We ran r²SCAN+rVV10 on rescaled r²SCAN geometries on hydrogen trapped by the nitrogen vacancy in MoN (Pnma, No. 62) (remark: not checked against measurements) and found that its log10 of the vacancy concentration per host atom required to trap 50% of the H at 100 °C is -31.9, its log10 of the vacancy concentration per host atom required to trap 50% of the H at 400 °C is -17.9 and its log10 of the vacancy concentration per host atom required to trap 50% of the H at 800 °C is -11.5.
We ran r²SCAN ΔSCF on r²SCAN+rVV10 geometries on a surface N atom (bonded to 2 H and Si; 0.4 Å below the surface's top heavy atom; one of 4 alike) of NH$_2$-terminated α-cristobalite SiO$_2$(101) (4.9 NH$_2$/nm²) (remark: its lab check passed, but had no case like this; one of several forms of this termination; the surface is metastable, as it has a lower form) and found that its N 1s XPS binding energy on the vacuum scale with single-line experimental calibration is 403.08 eV.
We ran LAK + Boltzmann transport with a constant mean free path on Ba$_3$Ge$_2$N$_2$ (P2$_1$/m, No. 11) (relaxed using the r2SCAN functional, b the shortest axis and c the longest) (remark: the same calculation in r2SCAN missed its lab check; without dispersion, so weakly bound layers or chains may lie too far apart; a component's sign depends on the scattering that is assumed; so anisotropic that a polycrystal's value can lie far from the mean; numerically unsure, as it hardly conducts in one direction) and found that its directionally averaged low-field Hall coefficient R$_0$ at T = 295 K is -7.29 ×10⁻¹⁰ m³/C.
When the reaction CH2OH* → CH2* + OH* on N-terminated ε-TaN(10-11) is calculated with optB88-vdW//rev-vdW-DF2 (remark: the same calculation in rev-vdW-DF2 missed its lab check), the forward activation barrier from the adsorbed reactant is 0.37 eV.
We ran optB88-vdW//rev-vdW-DF2 on Al$_3$Sc(111) slab with Al/Sc termination carrying adsorbed Al(CH$_3$CH(CH$_2$)CH$_3$) (remark: the same calculation in rev-vdW-DF2 missed its lab check) and found that its formation energy (reference species: Al(s), CH$_4$(g), H$_2$(g)) is 1.67 eV.
When the Br⁻ + CH$_2$Br⁺ ion-pair channel of gas-phase CH$_2$Br$_2$ under electron impact is calculated with PBE0-D3(BJ)//ωB97X-D3(BJ) (remark: not checked against measurements), the E$_{th}$ (thermochemical, 0 K) is 8.17 eV.
When a free-standing 2.95 nm thick (110) film of RhAl (Pm-3m) (14 atomic layers, 300 K, current along [001], by projection on atomic spheres) is calculated with r2SCAN, the layer-resolved ballistic conductance fraction (layer 1 from the top, mixed Al–Rh plane) is 12.3 %, the layer-resolved ballistic conductance fraction (layer 2 from the top, mixed Al–Rh plane) is 7.8 %, the layer-resolved ballistic conductance fraction (layer 3 from the top, mixed Al–Rh plane) is 6.2 %, the layer-resolved ballistic conductance fraction (layer 4 from the top, mixed Al–Rh plane) is 5.7 %, the layer-resolved ballistic conductance fraction (layer 5 from the top, mixed Al–Rh plane) is 5.9 % and the layer-resolved ballistic conductance fraction (layer 6 from the top, mixed Al–Rh plane) is 6.0 %.
When the acid ionization of [Ti(C$_4$H$_4$O$_6$)(OH)$_2$(H$_2$O)$_2$] to [Ti(C$_4$H$_3$O$_6$)(OH)$_2$(H$_2$O)]⁻ and H⁺ with loss of H$_2$O in aqueous solution (ligand, in any protonation state: L-tartrate) is calculated with ωB97M-V/SMD//B3LYP-D4 with 12 explicit outer waters (remark: this method missed its lab check; the method's mean absolute error on like measurements is 1.6 log units), the acid dissociation constant (pKa) at 25 °C is 1.0 and the standard Gibbs energy of reaction (Δ$_r$G°) at 25 °C is 5.6 kJ/mol.
We ran HSE06 on r²SCAN geometries on Sn_As at the ISF on the (111) plane in AlAs (F$\bar{4}$3m, No. 216) (q = -1) (remark: not checked against measurements) and found that its dopant segregation energy at the site closest to the fault plane, taken from the side of the polar fault with the lower dopant energy, negative values meaning segregation is favored is -0.004 eV and its dopant segregation energy at the most favorable site near the fault, taken from the side of the polar fault with the lower dopant energy, negative values meaning segregation is favored is -0.012 eV.
We ran HSEsol on aluminum at the germanium position ($\mathrm{Al_{Ge}}$) in tetragonal GeO$_2$ (most stable geometry for each charge state) (remark: not checked against measurements) and found that its minimum principal component of the elastic dipole tensor, charge state -1, Fermi level at the valence band maximum (positive for expansion) is -1.9 eV, its intermediate principal component of the defect elastic dipole in charge state -1, Fermi energy at the valence-band maximum, positive for a defect that expands the host is -0.8 eV and its elastic dipole tensor, max. principal value (q = -1, E$_F$ at VBM, > 0 for expansion) is 2.3 eV.
We ran transition-state theory on ωB97M-V//r²SCAN+rVV10 on the reaction Be (adatom) + Al (top layer) → Be (top layer) + Al (adatom) (an adatom's exchange into the top layer) on clean AlN(10-10) (1.23 nm² cell) (remark: not checked against measurements) and found that its log10 of the rate constant in s⁻¹ at 1100 °C is 8.8, its log10 of the rate constant in s⁻¹ at 1350 °C is 9.5 and its log10 of the rate constant in s⁻¹ at 1600 °C is 10.0.
We ran ωB97M-V/C-PCM//B3LYP-D4 on CH$_3$C(O)OOH + SiH(SiH$_3$)$_2$(OSiH$_3$) → CH$_3$COOH + Si(OH)(SiH$_3$)$_2$(OSiH$_3$) (in water) (un-ionized molecules at 1 M in pure water, without explicit solvation) (remark: checked against only a few measurements) and found that its reaction Gibbs energy Δ$_r$G at 25 °C is -430.1 kJ/mol.